First-principles data

compound, functional, remark, result
amorphous Sn62Ge16In11Zn11 oxide, r2SCAN+rVV10, a learned potential made the glass; this method failed its lab check; its conductivities tend to be low, 100 K thermal conductivity by the Allen-Feldman (AF) method 0.418 W/m·K; 150 K thermal conductivity by the Allen-Feldman (AF) method 0.554 W/m·K; 200 K thermal conductivity by the Allen-Feldman (AF) method 0.648 W/m·K; 250 K thermal conductivity by the Allen-Feldman (AF) method 0.714 W/m·K; 400 K thermal conductivity by the Allen-Feldman (AF) method 0.817 W/m·K; 500 K thermal conductivity by the Allen-Feldman (AF) method 0.848 W/m·K
Si0.93Ti0.07O1.263N0.491 glass, a learned potential, -, density 2.559 g cm⁻³; atomic number density 75.035 atoms/nm³; mean cation co-ordination number 4.030
W74N21Al5 glass, DFT-r2SCAN, a learned potential made the glass; this method failed its lab check, κ_tot at 600 K 8.70 W/m·K
Cu59Zr41 glass, DFT-r2SCAN, a learned potential made the glass, density 7.61 g cm⁻³